Computed values

Task: estimate the DFT-r2SCAN result for HfNbCS [P-6m2].
Answer: bulk elastic modulus 194 GPa

Task: estimate the DFT-r2SCAN result for CoMnSiTi [F-43m, #216].
Answer: bulk elastic modulus 239 GPa

Task: estimate the DFT-r2SCAN result for Ba₂Cu₂S₅Th [C2/m, #12].
Answer: bulk elastic modulus 53 GPa

Task: estimate the DFT-r2SCAN result for AlPdTi₄ [P4/mmm, #123].
Answer: bulk elastic modulus 135 GPa